DFT results

| formula | symmetry | theory | field gradient Vzz (Cs) [×10²¹ V/m²] | field gradient's asymmetry (Cs) | quadrupole coupling size (Cs) [MHz] | highest NQR line (Cs) [MHz] | field gradient Vzz (Co) [×10²¹ V/m²] | field gradient's asymmetry (Co) |
|---|---|---|---|---|---|---|---|---|
| CsCoAmSe₃ | Cmcm, No. 63 | r2SCAN+rVV10 | 5.25 | 0.93 | 0.435 | 0.085 | 2.42 | 0.80 |